At the transition-state theory on optB88-vdW//r2SCAN+rVV10 level, the reaction MoCl5 → MoCl4* + Cl* at a full inhibitor layer of 1-hexyne (bound by BuCCH → C6H9* + ½ H2; 5.9 per nm²) on Mo(110) (clean surface) (1.54 nm² slab cell, gas phase at 10 Pa) (remark: not checked against measurements; a structure isn't fully relaxed; from a constrained structure, not a true saddle; the adsorbed precursor is ionized, so this holds only at about one per cell; the final products' energy is unknown; the top may be a constrained point on the way into the layer; with estimated vibrations) shows a base-10 logarithm of the per-site net rate in s⁻¹ at 250 °C, assuming no competing reactions of -27.9, a base-10 logarithm of the per-site net rate in s⁻¹ at 400 °C, assuming no competing reactions of -22.0 and a base-10 logarithm of the per-site net rate in s⁻¹ at 550 °C, assuming no competing reactions of -18.1. According to transition-state theory on r2SCAN+rVV10, the reaction HfCpCl3 → Hf(C5H5)Cl2* + Cl* (HfCpCl3 = trichloro(cyclopentadienyl)hafnium) on bare TiN(100) surface (1.16 nm² slab cell, gas phase at 10 Pa) (remark: this method missed its lab check on sticking probabilities; the product can fall back, so it assumes a further step that takes 1 s) has a base-10 logarithm of the per-site net rate in s⁻¹ at 150 °C, assuming no competing reactions of -0.9, a base-10 logarithm of the per-site net rate in s⁻¹ at 250 °C, assuming no competing reactions of -0.5, a base-10 logarithm of the per-site net rate in s⁻¹ at 350 °C, assuming no competing reactions of -0.3 and a base-10 logarithm of the per-site net rate in s⁻¹ at 450 °C, assuming no competing reactions of -0.1. At the transition-state theory on rev-vdW-DF2//r2SCAN+rVV10 level, the reaction [I]* + HfCl4 → Cl* + [I]HfCl3* at a full inhibitor layer of iodoethane (bound by EtI → C2H5* + I*; 1.7 per nm²), less one molecule per cell, on amorphous HfO₂ film surface with an areal OH density of 6.7/nm² (1.19 nm² slab cell, gas phase at 10 Pa) (remark: not checked against measurements; in the adsorbed product the ligand only bridges to the surface; one patch of a glass that a learned potential made; the product can fall back, so it assumes a further step that takes 1 s; with estimated vibrations) shows a base-10 logarithm of the per-site net rate in s⁻¹ at 150 °C, assuming no competing reactions of -9.1, a base-10 logarithm of the per-site net rate in s⁻¹ at 250 °C, assuming no competing reactions of -6.2 and a base-10 logarithm of the per-site net rate in s⁻¹ at 350 °C, assuming no competing reactions of -5.1. According to transition-state theory on ωB97M-V//r2SCAN+rVV10, the reaction N-H* + B2H6 → N-B2H5* + H2 on amorphous Si₃N₄ with 4.3×10¹⁴ cm⁻² NH₂ and 4.3×10¹⁴ cm⁻² NH (1.16 nm² slab cell, gas phase at 10 Pa) (remark: r2SCAN+rVV10 missed its lab check on sticking probabilities; a higher saddle may lie on the way; its edge-sharing tetrahedra may be unusually reactive; one patch of a glass that a learned potential made; other bonds change too; the saddle may be that of another motion; the slab has a lower form; with estimated vibrations) has a base-10 logarithm of the per-site net rate in s⁻¹ at 150 °C, assuming no competing reactions of -18.2, a base-10 logarithm of the per-site net rate in s⁻¹ at 250 °C, assuming no competing reactions of -14.5, a base-10 logarithm of the per-site net rate in s⁻¹ at 350 °C, assuming no competing reactions of -12.0 and a base-10 logarithm of the per-site net rate in s⁻¹ at 450 °C, assuming no competing reactions of -10.1. According to transition-state theory on optB88-vdW//r2SCAN+rVV10, the reaction MoCp2H2 → MoH(C5H5)2* + H* (MoCp2H2 = bis(cyclopentadienyl)dihydridomolybdenum) at a full inhibitor layer of butanethiol (bound by BuSH → C4H9* + S* + ½ H2; 2.7 per nm²) on bare W(110) (1.48 nm² cell, gas at 10 Pa) (remark: not checked against measurements; a spectator ligand has slipped on or left its metal; an unconfirmed saddle; assumes that the H is carried off; the inhibitors move aside, over an unknown barrier; the top may be a constrained point on the way into the layer; with estimated vibrations) has a base-10 logarithm of the per-site net rate in s⁻¹ at 150 °C, assuming no competing reactions of 2.4, a base-10 logarithm of the per-site net rate in s⁻¹ at 250 °C, assuming no competing reactions of 1.7 and a base-10 logarithm of the per-site net rate in s⁻¹ at 350 °C, assuming no competing reactions of 1.3. At the transition-state theory on rev-vdW-DF2//r2SCAN+rVV10 level, the reaction O-H* + Hf(MeCp)2Me2 → O-Hf(MeCp)2Me* + CH4 (Hf(MeCp)2Me2 = dimethylbis(methylcyclopentadienyl)hafnium) at a full inhibitor layer of bis(dimethylamino)dimethylsilane (bound by SiMe2(NMe2)2 + H* → SiC4H12N* + C2H7N; 2.1 per nm²) on amorphous SiO₂ film surface with an areal OH density of 4.1/nm² (1.45 nm² slab cell, gas phase at 10 Pa) (remark: not checked against measurements; one patch of a glass that a learned potential made; the slab has a lower form; with estimated vibrations) shows a base-10 logarithm of the per-site net rate in s⁻¹ at 150 °C, assuming no competing reactions of -14.5, a base-10 logarithm of the per-site net rate in s⁻¹ at 250 °C, assuming no competing reactions of -12.3 and a base-10 logarithm of the per-site net rate in s⁻¹ at 350 °C, assuming no competing reactions of -10.8. At the transition-state theory on HSE06-D3(BJ)//r2SCAN+rVV10 level, the reaction O-H* + Ru(EtCp)2 → O-Ru(EtCp)* + EtCpH (Ru(EtCp)2 = bis(ethylcyclopentadienyl)ruthenium) on amorphous Al2O3 with 7.2 OH per nm² (1.11 nm² cell, gas at 10 Pa) (remark: r2SCAN+rVV10 missed its lab check on sticking probabilities; includes a surface proton's move; one patch of a glass that a learned potential made; the slab has a lower form) shows a base-10 logarithm of the per-site net rate in s⁻¹ at 150 °C, assuming no competing reactions of -14.8, a base-10 logarithm of the per-site net rate in s⁻¹ at 250 °C, assuming no competing reactions of -12.1, a base-10 logarithm of the per-site net rate in s⁻¹ at 350 °C, assuming no competing reactions of -10.5 and a base-10 logarithm of the per-site net rate in s⁻¹ at 450 °C, assuming no competing reactions of -9.4. According to transition-state theory on optB88-vdW//r2SCAN+rVV10, the reaction [C4H9O3P]H* + Ru(EtCp)2 → [C4H9O3P]Ru(EtCp)* + EtCpH (Ru(EtCp)2 = bis(ethylcyclopentadienyl)ruthenium) at a full inhibitor layer of butylphosphonic acid (bound by BuPO3H2 + H* → PC4H10O3* + H2; 5.1 per nm²) on H/Si(100)-(2×1) at one H per dimer atom (1.18 nm² slab cell, gas phase at 10 Pa) (remark: not checked against measurements; from a constrained structure, not a true saddle; the final products' energy is unknown; with estimated vibrations) has a base-10 logarithm of the per-site net rate in s⁻¹ at 150 °C, assuming no competing reactions of -73.3, a base-10 logarithm of the per-site net rate in s⁻¹ at 250 °C, assuming no competing reactions of -60.0 and a base-10 logarithm of the per-site net rate in s⁻¹ at 350 °C, assuming no competing reactions of -50.8. According to transition-state theory on r2SCAN+rVV10, the reaction Hf(NMe2)4 → Hf(NMe2)3* + NMe2* (Hf(NMe2)4 = tetrakis(dimethylamido)hafnium) at a full inhibitor layer of pivalic acid (bound by tBuCOOH → C5H9O2* + ½ H2; 3.8 per nm²) on Ru(0001) (clean surface) (1.57 nm² slab cell, gas phase at 10 Pa) (remark: not checked against measurements; from a constrained structure, not a true saddle; the final products' energy is unknown; with estimated vibrations) has a base-10 logarithm of the per-site net rate in s⁻¹ at 150 °C, assuming no competing reactions of -62.6, a base-10 logarithm of the per-site net rate in s⁻¹ at 250 °C, assuming no competing reactions of -51.9 and a base-10 logarithm of the per-site net rate in s⁻¹ at 350 °C, assuming no competing reactions of -44.6. According to transition-state theory on optB88-vdW//r2SCAN+rVV10, the reaction HfCp(NMe2)3 → C11H22HfN3* + H* (by C-H scission; HfCp(NMe2)3 = (cyclopentadienyl)tris(dimethylamido)hafnium) at a full inhibitor layer of iodoethane (bound by EtI → C2H5* + I*; 2.7 per nm²) on Cu(111) (clean surface) (1.48 nm² slab cell, gas phase at 10 Pa) (remark: not checked against measurements; a product has no bond to the surface, and might desorb; an unconfirmed saddle; assumes that the H is carried off; the inhibitors move aside, over an unknown barrier; with estimated vibrations) has a base-10 logarithm of the per-site net rate in s⁻¹ at 150 °C, assuming no competing reactions of -0.9, a base-10 logarithm of the per-site net rate in s⁻¹ at 250 °C, assuming no competing reactions of -1.2 and a base-10 logarithm of the per-site net rate in s⁻¹ at 350 °C, assuming no competing reactions of -1.4. At the transition-state theory on r2SCAN+rVV10 level, the reaction [C6H5N]H* + Hf(NMe2)4 → [C6H5N]Hf(NMe2)3* + HNMe2 (Hf(NMe2)4 = tetrakis(dimethylamido)hafnium) at a full inhibitor layer of aniline (bound by aniline + OH* → C6H6N* + H2O; 4.3 per nm²) on amorphous InGaZnO4 with 6.9 OH per nm² (1.16 nm² cell, gas at 10 Pa) (remark: not checked against measurements; a higher saddle may lie on the way; from a constrained structure, not a true saddle; one patch of a glass that a learned potential made; the slab has a lower form; with estimated vibrations) shows a base-10 logarithm of the per-site net rate in s⁻¹ at 150 °C, assuming no competing reactions of -33.2, a base-10 logarithm of the per-site net rate in s⁻¹ at 250 °C, assuming no competing reactions of -27.9 and a base-10 logarithm of the per-site net rate in s⁻¹ at 350 °C, assuming no competing reactions of -24.3. According to transition-state theory on r2SCAN+rVV10, the reaction O-H* + Hf(NMe2)4 → O-Hf(NMe2)3* + HNMe2 (Hf(NMe2)4 = tetrakis(dimethylamido)hafnium) at a full inhibitor layer of aniline (bound by aniline + OH* → C6H6N* + H2O; 3.6 per nm²) on wurtzite CoO(0001) with 5.7 bridging OH per nm² (a model of native cobalt oxide) (1.40 nm² slab cell, gas phase at 10 Pa) (remark: not checked against measurements; a product has no bond to the surface, and might desorb; a surface atom is drawn up, over an unknown barrier; with estimated vibrations) has a base-10 logarithm of the per-site net rate in s⁻¹ at 150 °C, assuming no competing reactions of -11.9, a base-10 logarithm of the per-site net rate in s⁻¹ at 250 °C, assuming no competing reactions of -11.1 and a base-10 logarithm of the per-site net rate in s⁻¹ at 350 °C, assuming no competing reactions of -10.5.